| Crystal | Space group | Case | expt. | Functional | Calculated band gap [eV] |
|---|---|---|---|---|---|
| CsMg<sub>3</sub>ZnPAs<sub>2</sub> | Pmm2 | -1.5% biaxial strain in the (010) plane, other dimensions held | - | GW (G₀W₀@r²SCAN) | 1.86 |
| ordered W<sub>0.5</sub>Mo<sub>0.5</sub>O<sub>3</sub> | P3m1 | P3m1 order with 67% unlike pairs | - | HSE | 3.24 |
| LaScO | P4/nmm | - | - | TM | 0.00 |
| YCuZnIn<sub>2</sub> | I4mm | - | - | HSE | 0.00 |
| NaHF<sub>2</sub> | R-3m | - | - | LDA | 6.91 |
| gamma''-NbNi<sub>3</sub> | - | - | - | vdW-DF-cx | 0.00 |
| Ta<sub>3</sub>Zr<sub>2</sub>Fe<sub>2</sub> | C2/m | -1.2% biaxial strain in the (001) plane | - | r²SCAN | 0.00 |
| ordered In<sub>0.6</sub>Al<sub>0.2</sub>Ga<sub>0.2</sub>P<sub>0.4</sub>As<sub>0.6</sub> | Pm | -2.4% uniaxial strain along [001] | - | Hartree-Fock | 6.73 |
| Ca<sub>2</sub>Au<sub>4</sub>GaGe<sub>3</sub> | P-4m2 | on the lattice of Ba2Au4GaGe3 | - | MS-B86bl | 0.00 |
| ZrSnTeS<sub>3</sub> | - | nanosheet | - | HISS | 0.00 |
| ZnO | I4/m | - | ZnO (phase not stated): band gap 3.2 eV (probably optical gap) | GGA-PBEsol | 1.06 |
| Mg<sub>2</sub>CdY<sub>3</sub>Cu<sub>3</sub> | Amm2 | -0.75% biaxial strain in the (001) plane | - | r²SCAN+D3(BJ)-ATM | 0.00 |
| Zr<sub>4</sub>SnC<sub>2</sub>Sb | P-6m2 | at 3 GPa | - | MS-B86bl | 0.00 |
| Mg2TiSiN4 | Pmc21 | - | - | N12-SX | 3.61 |
| Ag<sub>2</sub>HgSnS<sub>3</sub>Se | P1 | - | - | LDA | 0.00 |
| CuScSeTe | R3m | -3% uniaxial strain along [11-20] | - | B3PW91 | 0.95 |